Calculated properties

tetragonal Sc4RuCo [#97], at p = 4 GPa; r²SCAN; C33: 195.1 GPa; C44: 10.87 GPa; Poisson's ratio (Hill): 0.391; aggregate compressional wave velocity VP: 5.330 km/s; vt (polycrystal): 2.257 km/s; θD from the mean sound velocity: 287.5 K
tetragonal BaPbMnO4 [#107]; HISS; computed energy gap: 1.60 eV
orthorhombic HfZrCuNiSn4 [#25]; MACE-MPA-0 (machine-learned potential); mean atomic volume: 19.8 Å³ per atom
monoclinic Sr2AuAsO6 [#12], (010) in-plane biaxial strain of -1.5%; HSE; longest As bond length in the first coordination shell: 1.894 angstrom; out-of-plane strain ε⊥ for the (010) orientation: 1.212 %
rhombohedral ScNi2TaO6 [#146]; AM05; net magnetic moment μ: 0.01 μ_B/atom
ScAgCd2 [Fm-3m]; LDA; C44: 83.66 GPa; Poisson's ratio (Hill): 0.334
rhombohedral Bi2Sn3Sb6 [#160], at p = 1 GPa; r²SCAN; computed energy gap: 0.00 eV
triclinic C10H9N3 [#2], at p = 1.5 GPa; EV93; computed minimum vertical band gap: 2.740 eV
Sr2Pd3AgBi4 [P-4m2]; r2SCAN+rVV10 (remark: doubtful: it includes the strain energy of another functional's geometry); heat of formation: -0.56 eV per atom
monoclinic C12F8N4S2 [#12], at p = 4.5 GPa; r2SCAN+D3(BJ) (remark: doubtful: the cell may not be fully relaxed); mean atomic volume: 10.5 Å³ per atom
orthorhombic Pb2SnS3 [#59]; SOGGA; K0: 57 GPa
tetragonal Ti2GeSiO8 [#82], constrained to the Hf2GeSiO8 lattice; r²SCAN (remark: doubtful); hole effective mass (harmonic mean over directions): 1.788 m₀
cubic MoSi [#198]; vdW-DF-C09; computed energy gap: 0.00 eV
rhombohedral PtIn2SnO6 [#146]; MS1; density of states within about 0.2 eV of the Fermi energy: 0.354 states/eV per atom
monoclinic KAlSeTe [#4]; PET-OMat-S (machine-learned potential); heat of formation: -0.95 eV per atom
hexagonal Cr3GaC2 [#194], ε_[11-20] = -0.5%, uniaxial; GGA-PBEsol; lattice parameter c: 17.01 angstrom; mass density: 6.907 g/cm3; average nearest-neighbor distance: 2.058 angstrom; min. C–1NN distance: 1.915 angstrom; longest C bond length in the first coordination shell: 2.042 angstrom; mean transverse strain ε_trans: 0.129 %
trigonal CsKGe2As2 [#156]; PET-OMat-S (machine-learned potential); heat of formation: -0.29 eV per atom
tetragonal Rb3AlF6 [#139], constrained to the Cs3AlF6 lattice; GGA-PBEsol (remark: doubtful); hole effective mass (harmonic mean over directions): 7.056 m₀
monoclinic Y4Co2InGa3 [#8], +3% uniaxial deformation along [010], cell otherwise fixed; r²SCAN; density of states within about 0.2 eV of the Fermi energy: 0.867 states/eV per atom
orthorhombic ordered MgS0.25Se0.75 [#25]; LDA (remark: doubtful); hole effective mass (harmonic mean over directions): 0.848 m₀
fct CoPt, 120° spin spiral; GGA-PBEsol (remark: doubtful); energy relative to the state initialized with parallel spins: 199.6 meV per Co atom
rhombohedral Ba2Pd6GaAs [#166]; GGA-PBEsol; mean atomic volume: 21.3 Å³ per atom
monoclinic FePt3Pd3 [#8]; HSE (remark: doubtful: it includes the strain energy of another functional's geometry); heat of formation: -0.23 eV per atom
cubic TaAg [#221], constrained to the TaRu lattice; LDA; density of states within about 0.2 eV of the Fermi energy: 0.690 states/eV per atom; Fermi-surface average of vF: 3.832 10⁵ m/s